DFT results

| formula | system | functional | remark | result |
|---|---|---|---|---|
| indium zinc oxide (amorphous, 1 In per 3 Zn) | O atom (bonded to 1 In and 3 Zn; 2.70 Å from the defect) at interstitial H (charge -1; as a hydroxyl; nearest metals In at 2.3 Å, Zn at 2.4 Å, Zn at 2.6 Å, In at 2.7 Å and Zn at 2.7 Å) | r²SCAN | such values missed their lab check; a learned potential made the glass; it may ionize in a larger cell; metals trap two of the electrons, and in HSE06 such forms are almost never as stable as charge +1 | ¹⁷O quadrupole coupling C_Q (eQV_zz/h) -1.62 MHz; asymmetry parameter of the nuclear quadrupole interaction 0.36 |
| reduced-density amorphous InGaZnO4 (ρ = 5.24 g cm⁻³) | O atom (bonded to 2 In and 1 Ga; 3.17 Å from the defect) at an O vacancy (charge 0; the missing O was bonded to 1 In, 1 Ga and 1 Zn; nearest metals Zn at 1.7 Å, In at 1.7 Å, Ga at 2.8 Å, In at 3.1 Å and Ga at 3.3 Å) | HSE06 on r2SCAN geometries | such values missed their lab check; a learned potential made the glass | ¹⁷O quadrupole coupling C_Q (eQV_zz/h) 4.81 MHz |
| amorphous indium gallium zinc oxide with an atomic ratio of In:Ga:Zn = 1:2:1 | O atom (bonded to 1 Ga and 2 Zn; 3.52 Å from the defect) at an O vacancy (charge +2; the missing O was bonded to 1 Ga and 3 Zn; nearest metals Zn at 2.2 Å, Zn at 2.4 Å, Ga at 2.7 Å, Zn at 2.9 Å and In at 3.5 Å) | LAK on r2SCAN geometries | such values missed their lab check; a learned potential made the glass | ¹⁷O quadrupole coupling C_Q (eQV_zz/h) 4.35 MHz |
| amorphous In2O3 | O atom (bonded to 3 In; 3.34 Å from the defect) at an O vacancy (charge +2; the missing O was bonded to 3 In; nearest metals In at 2.2 Å, In at 2.6 Å, In at 2.7 Å, In at 3.4 Å and In at 3.7 Å) | r²SCAN | such values missed their lab check; a learned potential made the glass; includes a lasting rearrangement of the glass | ¹⁷O quadrupole coupling C_Q (eQV_zz/h) 4.48 MHz; asymmetry parameter of the nuclear quadrupole interaction 0.67 |
| amorphous indium gallium zinc oxide with an atomic ratio of In:Ga:Zn = 3:1:2 | O atom (bonded to 1 In, 1 Ga and 1 Zn; to 2 In, 1 Ga and 1 Zn without the defect; 2.59 Å from the defect) at an O vacancy (charge +2; the missing O was bonded to 1 In, 2 Ga and 1 Zn; nearest metals Zn at 2.0 Å, In at 2.1 Å, Ga at 2.2 Å, Ga at 2.3 Å and In at 3.7 Å) | LAK on r2SCAN geometries | such values missed their lab check; a learned potential made the glass; includes a lasting rearrangement of the glass | ¹⁷O quadrupole coupling C_Q (eQV_zz/h) -2.57 MHz |
| indium gallium oxide (amorphous, 3 In per 1 Ga) | O atom (bonded to 3 In; 1.91 Å from the defect) at an O vacancy holding two H (charge +2; as one H on metal and a hydroxyl; the missing O was bonded to 3 In; nearest metals In at 1.8 Å, In at 2.2 Å, In at 2.3 Å, In at 3.7 Å and In at 3.7 Å) | r²SCAN | such values missed their lab check; a learned potential made the glass | ¹⁷O quadrupole coupling C_Q (eQV_zz/h) 4.90 MHz; asymmetry parameter of the nuclear quadrupole interaction 0.23 |
| indium gallium oxide (amorphous, 1 In per 5 Ga) | O atom (bonded to 1 In and 2 Ga at 1.86 to 2.10 Å), pristine, quenched model 1 | HSE06 on r2SCAN geometries | such values missed their lab check; a learned potential made the glass | ¹⁷O quadrupole coupling C_Q (eQV_zz/h) 6.88 MHz |
| amorphous indium gallium zinc oxide with an atomic ratio of In:Ga:Zn = 4:2:3 | O atom (bonded to 2 In and 2 Zn; 3.70 Å from the defect) at interstitial H (charge -1; as H on metal; nearest metals In at 1.9 Å, In at 1.9 Å, Zn at 3.5 Å, Zn at 3.5 Å and In at 3.6 Å) | HSE06 on r2SCAN geometries | such values missed their lab check; a learned potential made the glass; usually not the lowest form at this charge; includes a lasting rearrangement of the glass | ¹⁷O quadrupole coupling C_Q (eQV_zz/h) 2.98 MHz |
| amorphous indium gallium zinc oxide with an atomic ratio of In:Ga:Zn = 5:1:6 | O atom (bonded to 3 In and 1 Zn at 1.98 to 2.27 Å), pristine, quenched model 1 | r2SCAN with semicore states | such values missed their lab check; a learned potential made the glass | ¹⁷O quadrupole coupling C_Q (eQV_zz/h) 2.81 MHz |
| indium zinc oxide (amorphous, 2 In per 1 Zn) | O atom (bonded to 3 In and 1 Zn at 1.99 to 2.21 Å), pristine, quenched model 1 | HSE06 on r2SCAN geometries | such values missed their lab check; a learned potential made the glass | ¹⁷O quadrupole coupling C_Q (eQV_zz/h) 1.79 MHz |
| amorphous indium gallium zinc oxide with an atomic ratio of In:Ga:Zn = 2:1:3 | O atom (bonded to 2 In, 1 Ga and 1 Zn; 3.02 Å from the defect) at an O vacancy (charge 0; the missing O was bonded to 1 In, 2 Ga and 1 Zn; nearest metals Ga at 1.5 Å, In at 1.9 Å, Zn at 2.0 Å, Ga at 2.4 Å and In at 3.2 Å) | HSE06 on r2SCAN geometries | such values missed their lab check; a learned potential made the glass | ¹⁷O quadrupole coupling C_Q (eQV_zz/h) 2.92 MHz |
| amorphous In-Ga-Zn oxide (In:Ga:Zn = 5:1:3) | O atom (bonded to 2 In and 2 Zn at 2.04 to 2.17 Å), defect-free, quenched sample 2 | HSE06 on r2SCAN geometries | such values missed their lab check; a learned potential made the glass | ¹⁷O quadrupole coupling C_Q (eQV_zz/h) 2.69 MHz |
| amorphous indium gallium zinc oxide with an atomic ratio of In:Ga:Zn = 1:3:2 | O atom (bonded to 1 In, 2 Ga and 1 Zn at 1.88 to 2.28 Å), pristine, quenched model 3 | HSE06 on r2SCAN geometries | such values missed their lab check; a learned potential made the glass | ¹⁷O quadrupole coupling C_Q (eQV_zz/h) 2.05 MHz |
| gallium zinc oxide (amorphous, 5 Ga per 1 Zn) | O atom (bonded to 2 Ga and 1 Zn; 3.01 Å from the defect) at an O vacancy (charge +2; the missing O was bonded to 2 Ga and 2 Zn; nearest metals Ga at 2.2 Å, Ga at 2.4 Å, Zn at 2.5 Å, Zn at 2.7 Å and Ga at 3.0 Å) | LAK on r2SCAN geometries | such values missed their lab check; a learned potential made the glass; includes a lasting rearrangement of the glass | ¹⁷O quadrupole coupling C_Q (eQV_zz/h) -5.16 MHz |
| amorphous indium gallium zinc oxide with an atomic ratio of In:Ga:Zn = 3:1:1 | O atom (bonded to 2 In and 1 Ga at 1.88 to 2.16 Å), pristine, quenched model 4 | r²SCAN | such values missed their lab check; a learned potential made the glass | ¹⁷O quadrupole coupling C_Q (eQV_zz/h) -3.85 MHz; asymmetry parameter of the nuclear quadrupole interaction 0.82 |
| indium gallium oxide (amorphous, 1 In per 1 Ga) | O atom (bonded to 2 In and 1 Ga; 3.28 Å from the defect) at an O vacancy holding one H (charge -1; as H on metal; the missing O was bonded to 2 In and 1 Ga; nearest metals In at 1.8 Å, In at 2.1 Å, Ga at 2.1 Å, In at 3.7 Å and Ga at 3.7 Å) | HSE06 on r2SCAN geometries | such values missed their lab check; a learned potential made the glass; metals trap two of the electrons, and in HSE06 such forms are almost never as stable as charge +1 | ¹⁷O quadrupole coupling C_Q (eQV_zz/h) 5.29 MHz |
| indium zinc oxide (amorphous, 5 In per 1 Zn) | O atom (bonded to 3 In; 2.70 Å from the defect) at an O vacancy (charge 0; the missing O was bonded to 3 In; nearest metals In at 1.9 Å, In at 2.5 Å, In at 2.5 Å, In at 3.1 Å and In at 3.3 Å) | HSE06 on r2SCAN geometries | such values missed their lab check; a learned potential made the glass; it may ionize in a larger cell | ¹⁷O quadrupole coupling C_Q (eQV_zz/h) 4.26 MHz |
| amorphous indium gallium zinc oxide with an atomic ratio of In:Ga:Zn = 4:1:1 | O atom (bonded to 1 In, 1 Ga and 1 Zn; 3.08 Å from the defect) at an O vacancy (charge 0; the missing O was bonded to 1 In, 1 Ga and 2 Zn; nearest metals Ga at 1.6 Å, In at 1.7 Å, Zn at 2.4 Å, Zn at 2.5 Å and Zn at 3.5 Å) | HSE06 on r2SCAN geometries | such values missed their lab check; a learned potential made the glass | ¹⁷O quadrupole coupling C_Q (eQV_zz/h) -3.88 MHz |
| amorphous indium gallium zinc oxide with an atomic ratio of In:Ga:Zn = 2:1:1 | O atom (bonded to 4 In at 2.10 to 2.25 Å), pristine, quenched model 7 | r2SCAN with semicore states | such values missed their lab check; a learned potential made the glass | ¹⁷O quadrupole coupling C_Q (eQV_zz/h) -1.01 MHz |
| amorphous indium gallium zinc oxide with an atomic ratio of In:Ga:Zn = 1:1:2 | O atom (bonded to 1 In, 1 Ga and 1 Zn at 1.84 to 2.12 Å), pristine, quenched model 3 | LAK on r2SCAN geometries | such values missed their lab check; a learned potential made the glass | ¹⁷O quadrupole coupling C_Q (eQV_zz/h) 3.43 MHz |
| amorphous In-Ga-Zn oxide (In:Ga:Zn = 1:4:1) | O atom (bonded to 3 Ga at 1.83 to 2.16 Å), defect-free, quenched sample 1 | r²SCAN | such values missed their lab check; a learned potential made the glass | ¹⁷O quadrupole coupling C_Q (eQV_zz/h) -4.54 MHz; asymmetry parameter of the nuclear quadrupole interaction 0.66 |
| indium zinc oxide (amorphous, 1 In per 1 Zn) | O atom (bonded to 3 In and 1 Zn; 2.70 Å from the defect) at an O vacancy holding one H (charge +1; as H on metal; the missing O was bonded to 3 In and 1 Zn; nearest metals Zn at 2.0 Å, In at 2.2 Å, In at 2.2 Å, In at 2.7 Å and Zn at 3.3 Å) | r²SCAN | such values missed their lab check; a learned potential made the glass; the sign means little, as η is near 1 | ¹⁷O quadrupole coupling C_Q (eQV_zz/h) -1.42 MHz; asymmetry parameter of the nuclear quadrupole interaction 0.97 |
| amorphous indium gallium zinc oxide with an atomic ratio of In:Ga:Zn = 1:3:6 | O atom (bonded to 4 Zn; 2.81 Å from the defect) at an O vacancy holding one H (charge -1; as H on metal; the missing O was bonded to 2 Ga and 2 Zn; nearest metals Ga at 1.8 Å, Ga at 2.2 Å, Zn at 2.4 Å, Zn at 2.6 Å and Zn at 2.9 Å) | r²SCAN | such values missed their lab check; a learned potential made the glass; metals trap two of the electrons, and in HSE06 such forms are almost never as stable as charge +1 | ¹⁷O quadrupole coupling C_Q (eQV_zz/h) 2.87 MHz; asymmetry parameter of the nuclear quadrupole interaction 0.81 |
| amorphous In-Ga-Zn oxide (In:Ga:Zn = 2:1:2) | O atom (of a hydroxyl; neighbours Zn at 1.97 Å (which has 5 O), In at 2.25 Å (6 O); H at 0.983 Å; 0.98 Å from the defect) at interstitial H (charge +1; as a hydroxyl; nearest metals Ga at 2.3 Å, Zn at 2.5 Å, In at 2.5 Å, Ga at 2.6 Å and Zn at 2.9 Å) | HSE06 on r2SCAN geometries | such values missed their lab check; a learned potential made the glass | ¹⁷O quadrupole coupling C_Q (eQV_zz/h) -4.81 MHz; asymmetry parameter of the nuclear quadrupole interaction 0.52 |